Calculated properties

MoSCl3 in P-1, No. 2, P_{S}, 1 in every 8 substituted / r2SCAN+D3(BJ) / cell spin magnetic moment 7 μ_B / highest spin magnetic moment among all atomic sites 0.762 μ_B
Al6BP7 in R3m, No. 160, neutral V_{Al} (site 6 of 6), 56 atoms per supercell / PBEsol (remark: doubtful: the moment doesn't fit the electron count, so bands are partly filled on this k-mesh) / cell spin magnetic moment 0.777 μ_B / highest spin magnetic moment among all atomic sites 0.133 μ_B
Zn3Mo2O9 in P21/m, Cu substituting for Zn (site 3 of 3), 1 in 6 / PBEsol / cell spin magnetic moment 1 μ_B / highest spin magnetic moment among all atomic sites 0.609 μ_B
beta-mercuric sulfide in F-43m, No. 216, Mn_{Hg}, 1 in every 16 substituted / BEEF-vdW / cell spin magnetic moment 4.927 μ_B / highest spin magnetic moment among all atomic sites 4.216 μ_B
Ba3NiO4 in R-3c, No. 167, P_{O} (next to 6 Ba), 1 in every 16 substituted / r2SCAN / cell spin magnetic moment 9 μ_B / highest spin magnetic moment among all atomic sites 1.464 μ_B
H4NI in P4/nmm, No. 129, Te_{I}, 1 in every 8 substituted / optB86b-vdW / cell spin magnetic moment 1.001 μ_B / highest spin magnetic moment among all atomic sites 0.405 μ_B
Li5PS in P4/mmm, No. 123, C_{P}, 1 in every 8 substituted / r2SCAN / cell spin magnetic moment 1 μ_B / highest spin magnetic moment among all atomic sites 0.485 μ_B
Cs2Hg3Se4 in C2/m, No. 12, neutral Cs_{i}, 36 atoms per supercell / LDA (remark: doubtful: the moment doesn't fit the electron count, so bands are partly filled on this k-mesh) / cell spin magnetic moment 0.649 μ_B / highest spin magnetic moment among all atomic sites 0.152 μ_B
AgVO3 (silver vanadium trioxide) in P1, No. 1, Hg_{Ag} (site 2 of 4), 1 in every 8 substituted / vdW-DF-cx / cell spin magnetic moment 0.993 μ_B / highest spin magnetic moment among all atomic sites 0.284 μ_B
Ca3AsP2 in P-62m, No. 189, Ga_{As}, 1 in every 6 substituted / PBEsol (remark: doubtful: the moment doesn't fit the electron count, so bands are partly filled on this k-mesh) / cell spin magnetic moment 1.75 μ_B / highest spin magnetic moment among all atomic sites 0.256 μ_B
Mg2CdHgTe4 in P3m1, No. 156, Bi_{Hg}, 1 in every 4 substituted / TASK (remark: doubtful: the moment doesn't fit the electron count, so bands are partly filled on this k-mesh) / cell spin magnetic moment 0.854 μ_B / highest spin magnetic moment among all atomic sites 0.371 μ_B
MgZnS2 in I-42d, neutral Zn vacancy, 32-atom cell / PBEsol (remark: doubtful: the moment doesn't fit the electron count, so bands are partly filled on this k-mesh) / cell spin magnetic moment 1.772 μ_B / highest spin magnetic moment among all atomic sites 0.250 μ_B